DFT results

Task: estimate the DD-RSH-CAM result for interstitial H in zinc-blende GaAs [F-43m].
Answer: nearest-neighbour distance d_NN of H (neighbour: As), charge +1 1.50 Å and nearest-neighbour distance d_NN of H (neighbour: Ga), charge -1 1.69 Å